Simulation summary

- 4-atom Rh cluster on α-cristobalite SiO₂(101) at 4.9 F nm⁻²: r²SCAN+rVV10 (remark: this method missed its lab check; reactions weren't searched for, so a lower one may exist) energy of a form that breaks surface bonds, relative to the lowest intact form -0.47 eV